compound & case & functional & remark & result \\
\hline
Ge(GeH₃)F₂-H + H₂O₂ reaction (Ge–H oxidation, aqueous, Ge cluster model) & 3 additional explicit water molecules, 1 M etchant, single-step oxidation, alternative to the lowest pathway found & r2SCAN-D4/SMD//B3LYP-D4 & this method missed its lab check; a closed shell was kept, though an open one is lower; ωB97M-V's barriers for Ge and SiGe are far above those from measured etch rates & largest free energy barrier at 25 °C measured from the reactants or any preceding minimum 89.2 kJ mol⁻¹ \\
aqueous Ti–N bond cleavage by H₂O₂ (O–O bond intact) in the Ti(OH)₃-NHTi(OH)₃ cluster model of an oxidized titanium nitride surface & 3 additional explicit water molecules, 1 M etchant, pathway in which the metal first binds the incoming group & ωB97M-V/SMD//B3LYP-D4 & this method missed its lab check; the metal has fewer neighbors than in many solids, so may react far more easily than its film; the metal may hold too few waters; ωB97M-V's barriers on metals are below measured ones; forms with a further bridge, which can be much lower, were left out & largest free energy barrier at 25 °C measured from the reactants or any preceding minimum 50.2 kJ mol⁻¹; log10(k_Eyring/s⁻¹) per bond at 25 °C with 1 mol/L etchant 4.0 \\
the aqueous cleavage of the Ge-Si bond of Ge(SiH3)2F-SiH3 (a cluster model of SiGe) by F⁻ & 3 further explicit waters, etchant at 1 mol/L, an alternative to the lowest path found, associative path & ωB97M-V/C-PCM//B3LYP-D4 & this method missed its lab check; rough, as a constrained structure stands in for a saddle; ωB97M-V's barriers for Ge and SiGe are far above those from measured etch rates & largest free energy barrier at 25 °C measured from the reactants or any preceding minimum 140.4 kJ mol⁻¹ \\
aqueous cleavage of the Si-F bond of Si(OSiH3)(OH)2-F (a cluster model of fluorinated SiO2) by water & +3 explicit H2O, pure H2O, associative & ωB97M-V/SMD//B3LYP-D4 & this method missed its lab check & largest free energy barrier at 25 °C measured from the reactants or any preceding minimum 73.0 kJ mol⁻¹; log10 k (Eyring, per bond, k in s⁻¹, 25 °C, pure water) 0.0 \\
the aqueous cleavage of the Si-C bond of SiF-CH2 at a corner of the cage Si4(CH2)6, whose other corners bear H (a cluster model of SiC) by HF & 3 further explicit waters, etchant at 1 mol/L, associative path & ωB97M-V/C-PCM//B3LYP-D4 & this method missed its lab check & largest free energy barrier at 25 °C measured from the reactants or any preceding minimum 182.4 kJ mol⁻¹; log10(k_Eyring/s⁻¹) per bond at 25 °C with 1 mol/L etchant -19.2 \\
wet-etch step in which aqueous NH₃ breaks the Si-H bond of Si(OSiH₃)₃-H (cluster model for native oxide on silicon) & 3 additional explicit waters, etchant concentration 1 mol/L, associative mechanism, alternative to the lowest-energy path located & LC-ωPBE-D3(BJ)/SMD//B3LYP-D4 & this method missed its lab check & largest free energy barrier at 25 °C measured from the reactants or any preceding minimum 133.2 kJ mol⁻¹ \\
attack of HF₂⁻(aq) that breaks the Al–O bond of Al(OH)₂(H₂O)-OSi(OH)₃ (a cluster representing aluminum silicate) & 3 additional explicit water molecules, 1 M etchant, pathway in which the metal first binds the incoming group & PBE0-D3(BJ)/SMD//B3LYP-D4 & this method missed its lab check; the metal has fewer neighbors than in many solids, so may react far more easily than its film; the metal may hold too few waters; ωB97M-V's barriers on metals are below measured ones; forms with a further bridge, which can be much lower, were left out & largest free energy barrier at 25 °C measured from the reactants or any preceding minimum 57.2 kJ mol⁻¹; log10(k_Eyring/s⁻¹) per bond at 25 °C with 1 mol/L etchant 2.8 \\
aqueous-phase rupture of the Si–O linkage by HF in hafnium silicate modeled as the cluster Si(OH)₃-OHf(OH)₃ & extra explicit waters: 3, etchant: 1 M, mechanism: associative & PBE0-D3(BJ)/SMD//B3LYP-D4 & this method missed its lab check; the metal has fewer neighbors than in many solids, so may react far more easily than its film; the metal may hold too few waters; forms with a further bridge, which can be much lower, were left out & largest free energy barrier at 25 °C measured from the reactants or any preceding minimum 61.9 kJ mol⁻¹; log10(k_Eyring/s⁻¹) per bond at 25 °C with 1 mol/L etchant 2.0 \\
the aqueous oxidation of the Si-H bond of Si(SiH3)(SnH3)(OH)-H (a cluster model of SiGeSn) by peracetic acid & 3 further explicit waters, etchant at 1 mol/L, multistep oxidation & LC-ωPBE-D3(BJ)/SMD//B3LYP-D4 & this method missed its lab check & largest free energy barrier at 25 °C measured from the reactants or any preceding minimum 136.6 kJ mol⁻¹; log10(k_Eyring/s⁻¹) per bond at 25 °C with 1 mol/L etchant -11.1 \\
the aqueous cleavage of the Si-N bond of Si(NH2)3-NH2 (a cluster model of silicon nitride) by HF2⁻ & 3 further explicit waters, etchant at 1 mol/L, associative path & ωB97M-V/C-PCM//B3LYP-D4 & this method missed its lab check; ωB97M-V's Si-N barriers are far below those from measured etch rates & largest free energy barrier at 25 °C measured from the reactants or any preceding minimum 51.1 kJ mol⁻¹; log10(k_Eyring/s⁻¹) per bond at 25 °C with 1 mol/L etchant 3.8 \\
Si–O scission in Si(OH)₂F-OH(aq) by HF + H₃O⁺ & microsolvated by 3 additional H2O, c(preassociated etchant) = 1 mol/L, associative path & LC-ωPBE-D3(BJ)/SMD//B3LYP-D4 & this method missed its lab check & largest free energy barrier at 25 °C measured from the reactants or any preceding minimum 51.4 kJ mol⁻¹; log₁₀(k_TST/s⁻¹) per bond (25 °C, [preassociated etchant] = 1 M) 3.8 \\
the aqueous cleavage of the Ge-H bond of Ge(SiH3)2F-H (a cluster model of SiGe) by F⁻ & 3 further explicit waters, etchant at 1 mol/L, an alternative to the lowest path found, associative path & r2SCAN-D4/SMD//B3LYP-D4 & this method missed its lab check; rough, as a constrained structure stands in for a saddle; ωB97M-V's barriers for Ge and SiGe are far above those from measured etch rates & largest free energy barrier at 25 °C measured from the reactants or any preceding minimum 130.8 kJ mol⁻¹ \\
Si-N bond-breaking reaction in wet etching of silicon nitride by aqueous F⁻ (cluster model Si(NH₂)₂F-NHSiH₃) & 4 additional explicit waters, etchant concentration 1 mol/L, associative mechanism, alternative to the lowest-energy path located & PBE0-D3(BJ)/SMD//B3LYP-D4 & this method missed its lab check; ωB97M-V's Si-N barriers are far below those from measured etch rates & largest free energy barrier at 25 °C measured from the reactants or any preceding minimum 83.0 kJ mol⁻¹ \\
aqueous-phase silicon–nitrogen bond scission by HF in silicon oxynitride modeled as the Si(OSiH₃)(NH₂)₂-NHSiH₃ cluster & 3 additional explicit waters, etchant concentration 1 mol/L, associative mechanism, alternative to the lowest-energy path located & r2SCAN-D4/SMD//B3LYP-D4 & this method missed its lab check; ωB97M-V's Si-N barriers are far below those from measured etch rates & largest free energy barrier at 25 °C measured from the reactants or any preceding minimum 75.2 kJ mol⁻¹ \\
scission of the Si-N bond of SiF₃-N(SiH₃)₂ (a Si3N4 model cluster) by H₂PO₄⁻ in aqueous solution & 3 additional explicit waters, etchant concentration 1 mol/L, associative mechanism, alternative to the lowest-energy path located & r2SCAN-D4/SMD//B3LYP-D4 & this method missed its lab check; ωB97M-V's Si-N barriers are far below those from measured etch rates & largest free energy barrier at 25 °C measured from the reactants or any preceding minimum 40.3 kJ mol⁻¹ \\
cleavage of the Ge-H bond in GeH(GeH₃)(OH)-H (Ge cluster model) by aqueous OH⁻ & extra explicit waters: 3, etchant: 1 M, mechanism: associative & LC-ωPBE-D3(BJ)/SMD//B3LYP-D4 & this method missed its lab check; ωB97M-V's barriers for Ge and SiGe are far above those from measured etch rates & largest free energy barrier at 25 °C measured from the reactants or any preceding minimum 115.9 kJ mol⁻¹; log10(k_Eyring/s⁻¹) per bond at 25 °C with 1 mol/L etchant -7.5 \\
aqueous cleavage of the Si-H bond of Si(SiH3)(PH2)(OH)-H (a cluster model of silicon with phosphorus) by HF & extra explicit waters: 3, etchant: 1 M, mechanism: associative & DLPNO-CCSD(T)/CBS//B3LYP-D4 plus ωB97M-V/SMD solvation & this method missed its lab check & largest free energy barrier at 25 °C measured from the reactants or any preceding minimum 75.0 kJ mol⁻¹; log10(k_Eyring/s⁻¹) per bond at 25 °C with 1 mol/L etchant -0.3 \\
the aqueous cleavage of the Si-N bond of Si(NHSiH3)3-NH2 (a cluster model of silicon nitride) by H2SO4 & 3 further explicit waters, etchant at 1 mol/L, its parts already together, associative path & ωB97M-V/SMD//B3LYP-D4 & this method missed its lab check; ωB97M-V's Si-N barriers are far below those from measured etch rates & largest free energy barrier at 25 °C measured from the reactants or any preceding minimum 31.1 kJ mol⁻¹; log₁₀(k_TST/s⁻¹) per bond (25 °C, [preassociated etchant] = 1 M) 7.3 \\
aqueous wet-etch step in which two HF together break the Si-O bond of the SiO₂ model Si(OSiH₃)₂(OH)-OSiH₃ & microsolvated by 3 additional H2O, c(preassociated etchant) = 1 mol/L, associative path & r2SCAN-D4/SMD//B3LYP-D4 & this method missed its lab check & largest free energy barrier at 25 °C measured from the reactants or any preceding minimum 58.0 kJ mol⁻¹; log₁₀(k_TST/s⁻¹) per bond (25 °C, [preassociated etchant] = 1 M) 2.6 \\
aqueous oxidation of the Si-Si bond of SiH2(OH)-Si(SiH3)(GeH3)2 (a cluster model of SiGe) by peracetic acid & microsolvated by 3 additional H2O, c(etchant) = 1 mol/L, oxidation in multiple steps & ωB97M-V/SMD//B3LYP-D4 & this method missed its lab check & largest free energy barrier at 25 °C measured from the reactants or any preceding minimum 79.4 kJ mol⁻¹; log10(k_Eyring/s⁻¹) per bond at 25 °C with 1 mol/L etchant -1.1; log_10 of the second-order transition-state theory rate constant per bond in M⁻¹ s⁻¹ (25 °C, dilute limit) -1.1 \\
NH₃-promoted Si–C hydrolysis in water of Si(OH)₃-CH₃ (a cluster model of low-k organosilicate glass) & extra explicit waters: 3, etchant: 1 M, mechanism: associative & r2SCAN-D4/SMD//B3LYP-D4 & this method missed its lab check & largest free energy barrier at 25 °C measured from the reactants or any preceding minimum 152.6 kJ mol⁻¹; log10(k_Eyring/s⁻¹) per bond at 25 °C with 1 mol/L etchant -13.9 \\
the aqueous cleavage of the Si-Si bond of Si(OSiH3)2(SiH3)-SiH3 (a cluster model of silicon under its native oxide) by HF2⁻ & 3 further explicit waters, etchant at 1 mol/L, associative path & PBE0-D3(BJ)/SMD//B3LYP-D4 & this method missed its lab check; B3LYP-D4 and ωB97M-V disagree, so the saddle may be misplaced & largest free energy barrier at 25 °C measured from the reactants or any preceding minimum 66.9 kJ mol⁻¹; log10(k_Eyring/s⁻¹) per bond at 25 °C with 1 mol/L etchant 1.1 \\
oxidation of the Ge–H bond in the SiGe cluster model GeH(SiH₃)(OH)–H by HO₂⁻ in water & 3 additional explicit water molecules, 1 M etchant, single-step oxidation, alternative to the lowest pathway found & PBE0-D3(BJ)/SMD//B3LYP-D4 & this method missed its lab check; ωB97M-V's barriers for Ge and SiGe are far above those from measured etch rates & largest free energy barrier at 25 °C measured from the reactants or any preceding minimum 107.5 kJ mol⁻¹ \\
silicon–carbon bond scission by the HF₂⁻ ion in water for SiC or SiCO modeled as the cluster Si(OH)₃-CH₂CH₂SiH₃ & 3 further explicit waters, etchant at 1 mol/L, an alternative to the lowest path found, dissociative path & LC-ωPBE-D3(BJ)/SMD//B3LYP-D4 & this method missed its lab check; the vibrations don't confirm a saddle & largest free energy barrier at 25 °C measured from the reactants or any preceding minimum 184.7 kJ mol⁻¹ \\